Computed values

According to transition-state theory on rev-vdW-DF2//r2SCAN+rVV10, the reaction C6H18NSi2* + H2 → SiMe3(NHSiMe3) + H* at a full inhibitor layer of hexamethyldisilazane (bound by SiMe3(NHSiMe3) → Si2C6H18N* + ½ H2; 1.9 per nm²) on Ru(0001) (clean surface) (1.57 nm² surface unit cell, gas-phase pressure of 10 Pa) (remark: r2SCAN+rVV10 missed its lab check on layers' densities and losses; a barrierless path may exist; a higher saddle may lie on the way) has a log10 of the reverse rate constant in s⁻¹ (250 °C) of 7.2 and a log10 of the reaction probability per collision (250 °C) of -4.0.
At the optB88-vdW//r2SCAN+rVV10 level, the reaction Mo(PhEt)2 → MoC8H10(H)* + C8H10* (addition of the surface's O-H to its PhEt ligand and its Mo, with what it took from the surface in brackets, in which further bonds part too; Mo(PhEt)2 = bis(ethylbenzene)molybdenum) on TiN(111) capped by 1 ML O in the next-layer N positions, with one in three O bearing H (simulation cell cross-section 1.62 nm²) (remark: r2SCAN+rVV10 missed its lab check on barriers) shows an activation barrier (from the adsorbed state) of 2.01 eV and a transition-state energy (relative to the separated reactants) of 0.50 eV.
At the transition-state theory on optB88-vdW//r2SCAN+rVV10 level, the reaction OH* + BuSH → SBu* + H2O (BuSH = butanethiol) on hydroxylated m-HfO₂(1̄11) (2.3 terminal OH/nm², 2.3 bridging OH/nm²) (1.31 nm² surface unit cell, gas-phase pressure of 10 Pa) (remark: r2SCAN+rVV10 missed its lab check on sticking probabilities; a lower path may exist; with estimated vibrations) shows a log10 of the net rate per site in s⁻¹, ignoring competing reactions (150 °C) of 2.2, a log10 of the net rate per site in s⁻¹, ignoring competing reactions (250 °C) of 2.5, a log10 of the net rate per site in s⁻¹, ignoring competing reactions (350 °C) of 2.4 and a log10 of the net rate per site in s⁻¹, ignoring competing reactions (450 °C) of 2.4.
According to HSE06-D3(BJ)//r2SCAN+rVV10, the reaction O-[C3H9Si]* + Ni(dmap)2 → O-Ni(dmap)* + [C3H9Si]dmap (Ni(dmap)2 = bis(1-dimethylamino-2-propoxo)nickel) at a full inhibitor layer of (dimethylamino)trimethylsilane (bound by SiMe3(NMe2) + H* → SiC3H9* + C2H7N; 2.8 per nm²) on a-SiO₂ (4.1 OH/nm²) (simulation cell cross-section 1.45 nm²) (remark: not checked against measurements; a higher saddle may lie on the way; one patch of a glass that a learned potential made; the slab has a lower form) has a transition-state energy (relative to the separated reactants) of 2.07 eV.